Within r²SCAN, Pd2NiGa (Fm-3m) is found to have an imaginary part of the interband dielectric function at 0.5 eV of 100, an imaginary part of the interband dielectric function at 0.75 eV of 50, an imaginary part of the interband dielectric function at 1 eV of 31, an imaginary part of the interband dielectric function at 1.25 eV of 21, an imaginary part of the interband dielectric function at 1.5 eV of 15 and an imaginary part of the interband dielectric function at 2 eV of 13.
Within r²SCAN, SnIrLa₂ (Cmcm, no. 63) is found to have a ⟨ε_2^inter⟩ (800–2500 nm) of 32.